Au5Ir2 in C2/m
functional: HISS
calculated E_gap: 0.00 eV